Compound & Symmetry & System & Method & Substitution energy [eV] \\
\hline
triclinic Pb$_{7}$S$_{5}$Te$_{2}$ & P$\bar{1}$ & Pb-site Sb (SbPb) (next to 5 S and 1 Te), 1-in-14 replacement & r2SCAN meta-GGA & 1.61 \\